Task: estimate the r2SCAN+rVV10 result for a neutral Mg_{In} center in InMg2Ni3 (space group P6_3/mmc, no. 194) (36-atom host supercell, chemical potentials taken from the elemental phases) (remark: doubtful: it includes the strain energy of another functional's geometry).
Answer: E_f 0.45 eV

Q: What does PET-MAD-S 1.6 (machine-learned potential) give for the (100) surface of Al3As5BGa (space group Imm2, no. 44) (7.7 Å thick layer)?
A: The surface energy σ is 0.78 J m-2.